orthorhombic ZrSi3C4 [#38] | LC-ωPBE | computed smallest direct gap: 7.358 eV
rhombohedral InAlS3 [#161], uniaxial ε_[0001] = -4.5%, ε_⊥ = 0 | r2SCAN | energy relative to the unstrained cell: 18.92 meV/atom | uniaxial stress, positive in tension: -7.051 GPa
trigonal SrZn2As2 [#164] | PBEsol | shear modulus (Hill average): 32.05 GPa | Young's modulus (Hill average): 81.84 GPa | elastic constant C11: 122.7 GPa | elastic constant C12: 33.53 GPa | elastic constant C13: 32.54 GPa
cubic AgBC4N4 [#215], under uniaxial strain of +2.25% in the [111] direction | LDA | mean electronic relative permittivity: 2.526 | long-wavelength refractive index (mean over directions): 1.589 | birefringence (extraordinary less ordinary index): 0.021
hexagonal Ni2Co3Pd [#187] | r2SCAN+rVV10 | magnetic moment: 1.25 μB per atom
tetragonal BaMgPd2Zn [#119] | PET-MAD-S 1.6 (machine-learned potential) | shear modulus (Hill average): 20.17 GPa | Young's modulus (Hill average): 54.32 GPa | elastic constant C11: 81.84 GPa | elastic constant C12: 36.88 GPa | elastic constant C13: 53.18 GPa | elastic constant C33: 87.88 GPa
tetragonal Hf2Zr8CuAu [#139] | BLYP | density of states within about 0.4 eV of the Fermi level: 1.156 states/eV per atom
tetragonal LaCoZnGa2 [#119] | HSEsol | density of states within about 0.2 eV of the Fermi level: 0.365 states/eV per atom | spin polarisation near the Fermi level: -7.46 % | largest spin moment on one atom: 1.967 μB
rhombohedral CsK2InCl6 [#146], (0001)-plane biaxial strain: -1% | PBEsol | static dielectric constant: 5.9
tetragonal TiCu2Al [#123] | RPA@r2SCAN | formation energy: -0.17 eV per atom
tetragonal Mg2SnGeP4 [#82] | PET-OMAD-S (machine-learned potential) | lowest optical phonon at the zone centre (negative if imaginary): 85.14 cm⁻¹
orthorhombic KAuO2 [#63], +1.5% biaxial (001) strain at constant perpendicular cell length | r2SCAN | energy relative to the unstrained cell: 1.964 meV/atom | mean in-plane stress, positive in tension: 1.058 GPa
monoclinic Ag2CdSnS4 [#6], under uniaxial strain of +1.5% in the [100] direction | r2SCAN+rVV10 | energy relative to the unstrained cell: 0.879 meV/atom | uniaxial stress, positive in tension: 0.779 GPa
cubic Er3InC [#221], cell parameters taken from Er3InO | LDA (VWN) | density of states within about 0.2 eV of the Fermi level: 7.807 states/eV per atom | spin polarisation near the Fermi level: -89.54 % | largest spin moment on one atom: 2.616 μB
Ba2Sr2P2O [I4/mmm], +1% biaxial strain in the (001) plane | PBEsol | volume: 27.9 Å³ per atom
HfVAl6 [P4/mmm] | PET-MAD-S 1.6 (machine-learned potential) | bulk modulus: 118 GPa